Calculated properties

At the HSE06 hybrid DFT level, a zinc–oxygen divacancy in monoclinic IGZO (InGaZnO<sub>4</sub>) in P2/m, No. 10 (an ordered alloy) (remark: the host may rearrange around v_Zn(0)) shows a binding energy (positive if they attract) (between neutral defects) of 4.70 eV.
At the r2SCAN on a learned potential's paths level, Va<sub>In</sub> migration in hexagonal In<sub>3</sub>Sr in P6<sub>3</sub>/mmc, No. 194 (path: the easiest) shows a migration barrier of 0.33 eV.
At the HSE06 hybrid DFT level, a Co dopant on an In site in bixbyite indium oxide (site 8a at 0 0 0) (remark: further charges may be stable) shows a transition level above valence band (+1/0) of 1.04 eV, a transition level below conduction band (+1/0) of 1.56 eV, a transition level above valence band (0/-1) of 1.86 eV and a transition level below conduction band (0/-1) of 0.73 eV.
According to r2SCAN meta-GGA, the (001) surface of MnCo5Al6 in Cmmm (ending in half a plane of MnCo2 over 3 Al) has a surface energy of 2.5 J/m2.
According to r2SCAN meta-GGA, the (111) surface of GdCu4In in F-43m (ending in Gd over Cu and, on the other side, ending in 3 Cu over In) has a mean surface energy of 1.53 J/m² and a mean tensile surface stress averaged over directions of 1.4 N/m.
At the r2SCAN+rVV10 with HSE06 band edges level, a vacant F site in monoclinic C<sub>8</sub>H<sub>4</sub>F<sub>3</sub>N in P2<sub>1</sub>/c, No. 14 (site 4e at 0.2 0.61 0.25, in equilibrium with the phases into which the crystal would decompose) (remark: further charges may be stable) shows a formation energy with Fermi level in mid gap of 1.63 eV.
At the r2SCAN with HSE06 band edges level, Ga on the S site in alpha′-gallium(III) sulfide in Cc, No. 9 (site 4a at 0.2 0.09 0.63, in the growth that favours it most) (remark: further charges may be stable) shows a formation energy with Fermi level at valence band top (charge +3) of -0.54 eV, a formation energy with Fermi level at valence band top (charge +2) of 0.23 eV, a formation energy with Fermi level at valence band top (charge +1) of 0.49 eV, a formation energy with Fermi level at valence band top (charge 0) of 2.14 eV, a formation energy with Fermi level at valence band top (charge -1) of 4.16 eV and a formation energy with Fermi level at valence band top (charge -2) of 7.38 eV.
At the r2SCAN meta-GGA level, the (10-1) surface of Ca3Si2P4 in P21/c (ending in Si over SiP) shows a surface energy of 0.6 J/m2.
According to r2SCAN+rVV10, rhombohedral CrGeS<sub>3</sub> in R-3, No. 148 has a computed layer band gap of 1.88 eV.
At the r2SCAN with HSE06 band edges level, a H interstitial in powellite (calcium molybdate) shows a transition level above valence band (+1/0) of 3.75 eV, a transition level below conduction band (+1/0) of 1.13 eV, a transition level above valence band (0/-1) of 4.66 eV and a transition level below conduction band (0/-1) of 0.22 eV.
At the r2SCAN meta-GGA level, Mg migration by the interstitial mechanism in ZnO (wurtzite, charge +2) (remark: this method missed its lab check) shows a migration barrier (within the (0 0 1) plane) of 0.90 eV.
According to r2SCAN+rVV10, a disordered solid solution of Sn<sub>0.055</sub>Pb<sub>0.945</sub>S in Fm-3m, No. 225 has a mean nearest neighbour distances (Pb–S) of 2.97 Å and a mean nearest neighbour distances (Sn–S) of 2.92 Å.
At the r2SCAN meta-GGA level, a (011) slab of monoclinic AlPt<sub>4</sub>Si<sub>3</sub> in Pm, No. 6 (top layer AlSi, then 2 Pt) shows a work function of 4.3 eV.
At the HSE06 hybrid DFT level, a (12-1) slab of triclinic BiNiO<sub>5</sub>As in P-1, No. 2 (top layer O (out of 3 O), then Ni, BiO, As, O, 2 O (out of 3 O) and 3 O, from the bulk band edges) shows an ionization energy of 6.6 eV.
According to r2SCAN meta-GGA, a (01-1) slab of Magnéli phase V<sub>9</sub>O<sub>17</sub> (top layer O (out of VO<sub>2</sub>), then V and, on the other side, top layer O, then VO (out of VO<sub>2</sub>) and O) has a mean surface energy of 1.11 J/m² and a mean tensile surface stress averaged over directions of -0.2 N/m.
At the r2SCAN+rVV10 level, a self-trapped hole polaron in cubic Al<sub>4</sub>Sb<sub>3</sub>As in P-43m, No. 215 (remark: no self-trapped carrier was found) shows a trapping energy of 0.00 eV.
According to HSE06 hybrid DFT, the (100) surface of spinel MgSc2Se4 in Fd-3m (ending in half a plane of Mg over 2 Se, from the bulk band edges) has an electron affinity of 4.1 eV.
At the r2SCAN+rVV10 with HSE06 band edges level, a Nd dopant on a Cu site in tetragonal Ga<sub>2</sub>CuAsTe<sub>2</sub> in I-4m2, No. 119 (remark: further charges may be stable) shows a unpaired electrons outside 4f shells (charge +2) of 0.00, a unpaired electrons outside 4f shells (charge +1) of 1 and a unpaired electrons outside 4f shells (charge 0) of 0.00.
According to r2SCAN+rVV10 with HSE06 band edges, a Mg dopant on a Ga site in orthorhombic AlGaInSb<sub>3</sub> in Imm2, No. 44 (in the growth that favours it most) has a formation energy with Fermi level at valence band top (charge 0) of 0.70 eV and a formation energy with Fermi level at valence band top (charge -1) of 0.72 eV.
According to r2SCAN meta-GGA, the (110) surface of L12 Pt3In in Pm-3m (ending in half a plane of PtIn over 2 Pt) has an outer atoms move out from slab middle (Pt) of -0.24 Å and an outer atoms move out from slab middle (In) of -0.01 Å.
At the r2SCAN+rVV10 level, Ca(BF4)2 in R-3 shows an energy above hull of 22 meV/atom, a cohesive energy of 5.46 eV/atom and a density of 2.91 g/cm³.
At the r2SCAN+rVV10 with HSE06 band edges level, Sb vacancy in Rb3Sb2Br9 in P21/c (site 4e at 0.32 0.51 0.15) (remark: further charges may be stable) shows a unpaired electrons (charge -1) of 0.00, a unpaired electrons (charge -2) of 1 and a unpaired electrons (charge -3) of 0.00.
According to r2SCAN with HSE06 band edges, a vacant Cd site in cubic CdNa<sub>6</sub>Cl<sub>8</sub> in Fm-3m, No. 225 (in the growth that favours it most) has a formation energy with Fermi level in mid gap of 2.02 eV.
According to r2SCAN meta-GGA, a (100) slab of cubic Al<sub>16</sub>Rh<sub>7</sub>Ti<sub>6</sub> in Fm-3m, No. 225 (top layer half a plane of Rh, then Ti) has a work function of 4.2 eV.